Q: What does r2SCAN give for S at the Σ13 (320)[001] STGB in fcc Cu (solute on the most highly compressed Cu site, 0.69 nm² of boundary per solute atom) (remark: this method missed its lab check)?
A: The E_seg relative to a substitutional site in bulk Cu (negative if bound) is -0.88 eV.

Q: What does r2SCAN+rVV10 give for the reaction PH3(g) → PH2* + H* (dissociative adsorption; PH2 goes to the Ge atom and H to the Sn atom) at the two atoms of one dimer (bare Ge and bare Sn) on adsorbate-free Ge(001)-(2×1) (surface supercell of 2.56 nm²)?
A: The length of the newly formed P-Ge bond in the product is 2.34 Å and the length of the newly formed H-Sn bond in the product is 1.72 Å.

Task: estimate the ωB97M-V/SMD//B3LYP-D4 result for the reaction of the F⁻ anion with Si(GeH3)(OH)2–GeH3 (model compound for SiGe) that cleaves the Si–Ge linkage in water (1 M etchant, 3 more waters treated explicitly, associative channel) (remark: this method missed its lab check; the change with temperature is unreliable; ωB97M-V's barriers for Ge and SiGe are far above those from measured etch rates).
Answer: Δ‡G at 80 °C (greatest increase from the reactants or any preceding local minimum) 52.4 kJ/mol and log₁₀(k_TST/s⁻¹) per bond (80 °C, [etchant] = 1 M) 5.1

Q: What does r2SCAN give for interstitial H in HfSiO4 (space group I41/amd) (charge -1)?
A: The net atomic charge from Bader analysis for one Hf atom 4.1 Å from the center of the defect is 2.72 e.

Task: estimate the r2SCAN result for the bcc Mo(110) / 3 atomic planes of N-terminated rock-salt TiN(111) / bcc W(110) junction (listed from the bottom up, matched at 10:9:10 surface cells, strained by up to 1.1%, close-packed rows parallel) (remark: this method missed its lab check; an idealized interface).
Answer: ideal work of adhesion between the TiN layer and the molybdenum below it 4.15 J/m² and adhesion energy between the TiN and the upper W 4.41 J/m²

Task: estimate the HSE06 ΔSCF on r2SCAN geometries result for the (Zn_Ga–Si_Ga) defect complex in InGaZnO4 (indium gallium zinc oxide) (space group P2/m, monoclinic) (Ga and Zn ordered in rows, charge 0, atom: O with 1 Si at 1.64 Å and 2 Zn at 2.03 to 2.13 Å, 1.6 Å from the defect) (remark: such values missed their lab check).
Answer: O 1s BE shift referenced to the same crystallographic site in the pristine host 0.25 eV and O 1s XPS chemical shift vs. the mean of all oxygen sites in the defect-free crystal 0.52 eV

Task: estimate the PBEsol ΔSCF on r2SCAN+rVV10 geometries result for an F atom (in F5Mo; bonded to Mo; one of 3 alike) of reacted MoF6 (split into F5MoO (with O from the slab, on Ti) and F (on Ti)) on hydroxylated anatase TiO2 (001) facet with 4.7 singly coordinated OH groups per nm² (surface concentration Γ = 0.78 nm⁻²) (remark: not checked against measurements; the real surface's full reconstruction is left out; other products may be lower; less sure, as electrons probably drifted into a level that the hole pulls down).
Answer: F 1s BE shift (reference: F attached to Mo in MoF6 vapor) -1.71 eV

Task: estimate the scalar-relativistic r2SCAN result for a single gas-phase pair of neutral Ni and Pd atoms (lowest-lying electronic state obtained).
Answer: HOMO eigenvalue at an interatomic distance of 1.3 Å -3.75 eV, HOMO eigenvalue at an interatomic distance of 1.4 Å -3.85 eV, HOMO eigenvalue at an interatomic distance of 1.5 Å -3.96 eV, HOMO eigenvalue at an interatomic distance of 1.6 Å -4.17 eV, HOMO eigenvalue at an interatomic distance of 1.8 Å -4.76 eV and HOMO eigenvalue at an interatomic distance of 2 Å -4.94 eV

Task: estimate the transition-state theory on optB88-vdW//r2SCAN+rVV10 result for the reaction Si(nBu)(OH)3 → C4H11O3Si* + H* (by C-H scission; Si(nBu)(OH)3 = butyltrihydroxysilane) on bare W(110) slab (1.13 nm² supercell, gas pressure 10 Pa) (remark: r2SCAN+rVV10 missed its lab check on sticking probabilities; assumes that the H is carried off; crowded by its periodic images; the adsorbed molecule has a nearly broken bond; with estimated vibrations).
Answer: log₁₀ of the net reaction rate per surface site (s⁻¹) at 150 °C, side reactions ignored 3.9, log₁₀ of the net reaction rate per surface site (s⁻¹) at 250 °C, side reactions ignored 4.3, log₁₀ of the net reaction rate per surface site (s⁻¹) at 350 °C, side reactions ignored 4.1 and log₁₀ of the net reaction rate per surface site (s⁻¹) at 450 °C, side reactions ignored 3.6

Q: What does r2SCAN+rVV10 give for the reaction Zn(C2H5)2(g) + NH2* → NH(ZnC2H5)* + C2H6(g) (exchange with a surface group; the two bonds swap partners) at a surface Ga atom on otherwise clean GaN(10-10) surface (H adsorbed on a neighbouring N atom, 1.32 nm² slab cell)?
A: The ZPE(adsorbed state before reaction) − ZPE(separated reactants) is -0.01 eV and the ZPE correction to the reaction energy, separated reactants → separated products is -0.01 eV.

Task: estimate the LAK on r2SCAN geometries result for Ga-substituted SiGe (F-43m, 1.56% Ga occupancy on the Ge site, 3.7×10²⁰ cm⁻³) (ordered alloy, neutral dopants in a periodic supercell, undoped r2SCAN lattice parameters, without SOC) (remark: not checked against measurements).
Answer: Ω_cell × rms hole–dopant matrix element M_kk′ for k and k′ 0.49 Å⁻¹ apart at 0.26 eV from the band edge 49 eV Å³

Task: estimate the ωB97M-V//ωB97X-D3(BJ) result for the gas-phase reaction HCl + Si(NH2)4 → NH3 + SiCl(NH2)3 (second reactant: a molecular model of an amino group; surface modeled: silicon nitride) (remark: not checked against measurements).
Answer: enthalpy change of the reaction at 298 K -41.0 kJ/mol, reaction Gibbs energy Δ_rG at 100 °C and 1 bar -50.1 kJ/mol, reaction Gibbs energy Δ_rG at 200 °C and 1 bar -52.3 kJ/mol, reaction Gibbs energy Δ_rG at 300 °C and 1 bar -54.3 kJ/mol and reaction Gibbs energy Δ_rG at 400 °C and 1 bar -56.2 kJ/mol

Q: What does ωB97M-V//ωB97X-D3(BJ) give for gaseous W(OOSi(OSiH3)3)Cl4?
A: The ground-state spin multiplicity is 2.

Task: estimate the scalar-relativistic r2SCAN result for an isolated pair of neutral S and As atoms (lowest electronic state found, spin-unrestricted).
Answer: ⟨S²⟩ value at R = 1.1 Å 0.76, ⟨S²⟩ value at R = 1.2 Å 0.76, ⟨S²⟩ value at R = 1.3 Å 0.76, ⟨S²⟩ value at R = 1.4 Å 0.76, ⟨S²⟩ value at R = 1.5 Å 0.76 and ⟨S²⟩ value at R = 1.6 Å 0.76

Q: What does r2SCAN give for vacancy-assisted Ru migration in ZrN (zirconium(III) nitride) (space group Fm-3m, cubic) (substitutional on the N site, paired with V_N)?
A: The Bader atomic charge of ruthenium in the transition-state configuration is -1.52 e, the magnetic moment of Ru at the transition state is 0.0 Bohr magnetons, the transition-state relaxation volume is 21.9 Å^3, the shortest Ru-N interatomic distance at the saddle point is 2.08 Å and the shortest Ru-Zr interatomic distance at the saddle point is 2.41 Å.

Q: What does r2SCAN+rVV10 give for initially bare Ir(111), after adsorbing 5.2 Cl per nm² (0.76 nm² cell) (remark: from a provisional projection)?
A: The average back-bond ICOHP to Ir before surface modification (bonds that stay intact, surface Ir that receives 1 added Cl) is -1.53 eV and the mean ICOHP of the intact Ir–Ir back bonds after modification, for surface Ir bonded to 1 added Cl is -1.47 eV.

Q: What does HSE06 give for V_O with added N near the a-HfO2/a-In2O3 interface (depth in a-HfO2 = 5.4 Å, relative to interface 1) (remark: one site in one model; not checked against measurements)?
A: The N binding energy at fixed charge state q = 0 (free-atom reference, positive = bound) is 5.43 eV.

Q: What does r2SCAN+rVV10 give for bis(ethylcyclopentadienyl)ruthenium adsorbed on a full inhibitor layer of ethanol (bound by EtOH + OH* → C2H5O* + H2O; 4.7 per nm²), less one molecule per cell, on amorphous Ta2O5 with 4.7 OH per nm² (1.27 nm² cell) (remark: one patch of a glass that a learned potential made; the slab has a lower form)?
A: The closest H···O contact, H of the molecule to O of an inhibitor is 2.22 Å, the vertical position of the precursor's Ru atom relative to the topmost non-hydrogen atom of the unperturbed layer, positive above is 1.0 Å and the net molecular charge in the adsorbed state (Bader partitioning) is 0.02 e.

Task: estimate the r2SCAN + spin-orbit coupling + a Boltzmann size-effect model result for B20 PtAl (Fuchs–Sondheimer p = 0, no grain-boundary scattering, averaged over orientations) (remark: not checked against measurements; its bulk resistivity comes from a calculation that missed its lab check; leaves out conduction by topological surface states).
Answer: resistivity of a 5 nm wide square wire at 295 K 108 uOhm cm, resistivity of a 10 nm wide square wire at 295 K 68.9 uOhm cm, resistivity of a 20 nm wide square wire at 295 K 48.6 uOhm cm and resistivity of a 50 nm wide square wire at 295 K 36.4 uOhm cm

Task: estimate the r2SCAN result for tetragonal (P42/nmc) ZrO2 co-doped with La on 12.5% and Ge on 6.25% of the cation sites, with compensating vacancies on 3.12% of the O sites (0 GPa, Zr26La4Ge2O62 quasirandom supercell, single configuration) (remark: the same calculation in r2SCAN+rVV10 missed its lab check; the tetragonal cell is distorted, and is tetragonal only on average).
Answer: orientationally averaged static dielectric constant, clamped cell 35.1, lowest principal static dielectric constant at constant strain 29.9, second-largest principal static permittivity at constant strain 35.7 and largest eigenvalue of the static dielectric tensor at fixed strain 39.6

Task: estimate the ωB97M-V/SMD//B3LYP-D4 result for the aqueous cleavage of the Si-O bond of Si(CH3)3-OSiH3 (a cluster model of a low-k organosilicate) by H2O2 (keeping its O-O bond) (1 M etchant, 3 more waters treated explicitly, associative channel) (remark: this method missed its lab check).
Answer: ΔG_RC relative to isolated reactants (T = 25 °C) 29.5 kJ/mol, relative Gibbs energy of the intermediate adduct (25 °C, separated reactants taken as zero) 136.5 kJ/mol and Gibbs energy ΔG of the post-reactive complex relative to the reactants at infinite separation (25 °C) 44.6 kJ/mol

Task: estimate the ωB97M-V//ωB97X-D3(BJ) result for gaseous Ge(hfac) (name: (hexafluoroacetylacetonato)germanium) (remark: not checked against measurements; a ground state's spin is unsure).
Answer: adiabatic electron affinity 1.55 eV

Q: What does HSE06-D3(BJ)//r2SCAN+rVV10 give for the reaction Ru(dmbd)(CO)3 → Ru(dmbd)(CO)2* + CO (Ru(dmbd)(CO)3 = tricarbonyl(2,3-dimethylbutadiene)ruthenium) at a full inhibitor layer of trimethoxy(propyl)silane (bound by Si(nPr)(OMe)3 + H* → SiC5H13O2* + CH4O; 2.8 per nm²), less one molecule per cell, on a-SiO2 with a surface OH coverage of 4.1 per nm² (supercell area of 1.45 nm²) (remark: not checked against measurements; from a constrained structure, not a true saddle; one patch of a glass that a learned potential made; the products lie above the transition state; the slab has a lower form)?
A: The ΔE‡ relative to the separated reactants is 1.34 eV.

Task: estimate the r2SCAN+rVV10 result for the reaction C=C + H2O → C(OH)-CH of one molecule with one C=C bond in hydrogenated amorphous carbon (a-C:H) with 36% H (modelled as C96H54) (at one 1.35 Å bond picked for a low transition state, with the attacked C bonded to 3 C, and the double bond's other C to 3 C at angles of 109° and 115° to the bond, at the transition state) (remark: the glass is a bond-switching model).
Answer: partial-Hessian imaginary frequency (remaining host atoms fixed) 430 cm⁻¹, distance from the attacked C to the double bond's other C 1.46 Å, distance from the molecule-derived O to the attacked C site 2.75 Å, distance between the O of the molecule and the transferred H 1.88 Å and distance from the double bond's other C to the transferred H 1.13 Å

Task: estimate the optB88-vdW//r2SCAN+rVV10 result for the reaction O-[C3H9Si]* + Hf(NMe2)4 → O-Hf(NMe2)3* + [C3H9Si]NMe2 (Hf(NMe2)4 = tetrakis(dimethylamido)hafnium) at a full inhibitor layer of (dimethylamino)trimethylsilane (bound by SiMe3(NMe2) + H* → SiC3H9* + C2H7N; 2.7 per nm²) on Mo native oxide, modeled as a-MoO3 with 4.1 OH/nm² (supercell area of 1.46 nm²) (remark: not checked against measurements; a structure isn't fully relaxed; from a constrained structure, not a true saddle; one patch of a glass that a learned potential made).
Answer: ΔE‡ relative to the separated reactants 1.17 eV and activation barrier relative to the adsorbed state 2.25 eV

Q: What does HISS give for an ordinary bond between two Si atoms close to where nitrided SiO2 meets the (001) face of silicon (1.2 Å into the Si from interface 1, total charge +1, reaction: Si-H-Si → Si-Si + H on a nearby anion) (remark: one path at one site in one model; not checked against measurements)?
A: The activation energy of the forward reaction is 2.29 eV, the energy of the transition state relative to the final state is 1.88 eV and the E_FS − E_IS is 0.41 eV.

Q: What does r2SCAN+rVV10 give for EtSH adsorbed on bare Ge(100), with buckled dimers (p(2×2)) (coverage 0.78 per nm², intact)?
A: The sum of the net atomic Bader charges over the adsorbate is 0.14 e and the vacuum energy level shift on adsorption is -0.59 eV.

Q: What does B2GP-PLYP-D3(BJ)//ωB97X-D3(BJ) give for the gas-phase dissociative ionization e⁻ + YCl3(NCMe) → YCl3 + MeCN⁺ + 2 e⁻ (NCMe: acetonitrile) (remark: not checked against measurements)?
A: The thermochemical onset at 0 K is 13.48 eV.

Task: estimate the HSE06-D3(BJ)//r2SCAN+rVV10 with a ωB97M-V cluster correction result for the etch step (*Si)SiCl3 + Cl(g) → *Si• + SiCl4(g) (Cl• breaking the last Si-Si back bond; once the site has reacted with 2 Cl2) on Si0.5Ge0.5(100)(2×1) with one Cl per dimer atom (cell area 1.22 nm²) (remark: not checked against measurements; includes the strain of a crowded layer; one random arrangement of the alloy; without the halogen atom's spin-orbit coupling).
Answer: adsorption energy before reaction (negative if bound) -0.29 eV

Task: estimate the HSE06 on r2SCAN+rVV10 geometries result for a 5-layer stack of BN in Ab Ca Bc Ab Ba stacking (registry given bottom first, anions in caps) (remark: not checked against measurements).
Answer: E_VBM relative to the top-surface vacuum level, at k = Γ + 0.95(K − Γ) -6.625 eV, wavefunction weight on layer 1 from the bottom at the valence band edge E_v 0.00 %, wavefunction weight on layer 2 from the bottom at the valence band edge E_v 0.00 %, wavefunction weight on layer 3 from the bottom at the valence band edge E_v 1 %, wavefunction weight on layer 4 from the bottom at the valence band edge E_v 38 % and wavefunction weight on layer 5 from the bottom at the valence band edge E_v 61 %

Q: What does HISS give for interstitial O near the interface of amorphous SiO2 on amorphous InGaZnO4 (3.0 Å into the amorphous InGaZnO4 from interface 2, bonded to 1 In + 1 O at charge +1, bonded to 3 In at charge -2, Fermi level at the VBM of amorphous InGaZnO4, against O2 molecules) (remark: one site in one model; not converged with the cell's size; its depth differs with its charge; not checked against measurements)?
A: The formation energy (q = -2) is 6.10 eV.

Q: What does transition-state theory on r2SCAN+rVV10 give for trichloro(propyl)silane adsorbed on bare Mo(110) (1.12 nm² cell)?
A: The activation energy of non-dissociative desorption at 250 °C (Arrhenius) is 0.94 eV, the log10 of the pre-exponential factor for molecular desorption in s⁻¹ at 250 °C is 17.6, the 150 °C rate constant for desorption as the intact molecule, as log10(k/s⁻¹) is 6.3, the 250 °C rate constant for desorption as the intact molecule, as log10(k/s⁻¹) is 8.5, the 350 °C rate constant for desorption as the intact molecule, as log10(k/s⁻¹) is 9.9 and the 450 °C rate constant for desorption as the intact molecule, as log10(k/s⁻¹) is 10.9.